YCu2InO4 (space group P-3m1, trigonal) by DFT-r2SCAN => incompressibility 132 GPa
CaLa2Co4Ga2 (space group C2/m, monoclinic) by DFT-r2SCAN => μ_0M_s 0.35 T, spin polarisation at the Fermi level 11 %
La5Al2Ge (space group I4/mcm, tetragonal) by DFT-r2SCAN => modulus of the germanium nuclear quadrupole coupling e²Qq/h 36.2 MHz, highest nuclear quadrupole resonance frequency of germanium 6.03 MHz
K3CeF8 (space group Pm-3m, cubic) by DFT-r2SCAN => absorptive part of the interband relative permittivity at 0.5 eV 2.2, absorptive part of the interband relative permittivity at 0.75 eV 1.2, absorptive part of the interband relative permittivity at 1 eV 0.18, absorptive part of the interband relative permittivity at 1.25 eV 0.15, absorptive part of the interband relative permittivity at 1.5 eV 0.08, absorptive part of the interband relative permittivity at 2 eV 0.35